First-principles data

## CuZnAs (copper zinc arsenide) (space group #36), sulfur substitutional on arsenic (SAs), 1 in every 8 substituted
r2SCAN+D3(BJ)-ATM results
density of states within about 0.4 eV of the Fermi level: 0.156 states/eV per atom

## Ca3GaO (space group Pm-3m), Pb substituting for Ga, 1 in 7
DFT-PBEsol results
density of states within about 0.4 eV of the Fermi level: 0.543 states/eV per atom

## Hf₅ZrC₃N₃ (space group #38)
DFT (LDA) results
density of states within about 0.4 eV of the Fermi level: 0.225 states/eV per atom

## Zr₂Ta₂MoC₅ (zirconium tantalum molybdenum carbide) (space group #12), neutral molybdenum antisite on the tantalum site (MoTa), 30-atom supercell
DFT-r2SCAN results
density of states within about 0.4 eV of the Fermi level: 0.267 states/eV per atom

## ZrTaSn₂Se₈ (zirconium tantalum tin selenide) (space group #10)
r2SCAN+D3(BJ) results
density of states within about 0.4 eV of the Fermi level: 0.228 states/eV per atom

## Cs₂KCdF₆ (cesium potassium cadmium fluoride) (space group #12), neutral interstitial oxygen (Oᵢ), 30-atom supercell
DFT-HSE06 results
density of states within about 0.4 eV of the Fermi level: 0.467 states/eV per atom

## Mg-Pd-Zn-Ga compound MgPd₄Zn₂Ga (space group #123)
v2-sregTM results
density of states within about 0.4 eV of the Fermi level: 0.308 states/eV per atom

## Sc₃FeIn₃Ge₂ (scandium iron indium germanide) (space group #157), neutral scandium antisite on the germanium site (ScGe), 27-atom supercell
DFT-HSE06 results
density of states within about 0.4 eV of the Fermi level: 0.374 states/eV per atom

## Au-Ag-Cu compound Au₅Ag₆Cu (space group #71), neutral missing gold atom (VAu) (site 2 of 3), 36-atom supercell
optPBE-vdW results
density of states within about 0.4 eV of the Fermi level: 0.273 states/eV per atom

## 4H(a)-tantalum(IV) selenide, gallium substitutional on tantalum (GaTa) (site 1 of 3), x_Ga = 6.25%
rVV10 results
density of states within about 0.4 eV of the Fermi level: 0.665 states/eV per atom

## Ru-Al compound Ru₂Al₃ (space group #139), molybdenum substitutional on ruthenium (MoRu), 1 in every 10 substituted
DFT-r2SCAN results
density of states within about 0.4 eV of the Fermi level: 0.288 states/eV per atom

## La-Y-Al compound LaYAl₂ (space group #139)
DFT-HSE06 results
density of states within about 0.4 eV of the Fermi level: 0.286 states/eV per atom